Calculated properties

Crystal	System	Functional	Remark	Result
In-Zn-O in the amorphous phase (In:Zn at. ratio 2:1)	In atom (bonded to 5 O at 2.07 to 2.34 Å), pristine structure from quench run 6	HSE06 on r2SCAN geometries	such values missed their lab check, which had only other elements; a learned potential made the glass	¹¹⁵In NMR quadrupolar coupling parameter C_Q 175 MHz
In-Ga-O in the amorphous phase (In:Ga at. ratio 2:1)	In atom (bonded to 5 O; 3.08 Å from the defect) at an O vacancy holding one H (charge -1; as H on metal; the missing O was bonded to 2 In and 1 Ga; nearest metals Ga at 1.6 Å, In at 1.9 Å, In at 2.4 Å, In at 3.1 Å and Ga at 3.1 Å)	r2SCAN meta-GGA	such values missed their lab check, which had only other elements; a learned potential made the glass; metals trap two of the electrons, and in HSE06 such forms are almost never as stable as charge +1	¹¹⁵In NMR quadrupolar coupling parameter C_Q -181 MHz; asymmetry ηQ of the quadrupole coupling tensor 0.20
In-Zn-O in the amorphous phase (In:Zn at. ratio 5:1)	In atom (bonded to 5 O; to 6 O without the defect; 3.76 Å from the defect) at an O vacancy (charge +2; the missing O was bonded to 2 In and 1 Zn; nearest metals Zn at 2.1 Å, In at 2.5 Å, In at 2.5 Å, Zn at 2.6 Å and In at 3.4 Å)	r2SCAN meta-GGA	such values missed their lab check, which had only other elements; a learned potential made the glass	¹¹⁵In NMR quadrupolar coupling parameter C_Q 242 MHz; asymmetry ηQ of the quadrupole coupling tensor 0.19
a-In₂O₃	In atom (bonded to 6 O; 3.55 Å from the defect) at interstitial H (charge -1; as H on metal; nearest metals In at 1.9 Å, In at 2.0 Å, In at 2.9 Å, In at 3.3 Å and In at 3.4 Å)	r2SCAN meta-GGA	such values missed their lab check, which had only other elements; a learned potential made the glass; the structure isn't a minimum in HSE06; usually not the lowest form at this charge	¹¹⁵In NMR quadrupolar coupling parameter C_Q 135 MHz; asymmetry ηQ of the quadrupole coupling tensor 0.64
amorphous In-Ga-Zn oxide (In:Ga:Zn = 3:2:1)	In atom (with a share of the trapped electrons; neighbours O at 2.12, 2.20, 2.21 and 2.34 Å; nearest metal Ga at 2.69 Å; 4.77 Å from the defect) at interstitial H (charge -1; as a hydroxyl; nearest metals Ga at 2.3 Å, In at 2.5 Å, Ga at 2.5 Å, In at 2.6 Å and In at 2.9 Å)	HSE06 on r2SCAN geometries	such values missed their lab check, which had only other elements; a learned potential made the glass; metals trap two of the electrons, and in HSE06 such forms are almost never as stable as charge +1; includes a lasting rearrangement of the glass; the sign means little, as η is near 1	¹¹⁵In NMR quadrupolar coupling parameter C_Q 206 MHz; asymmetry ηQ of the quadrupole coupling tensor 0.91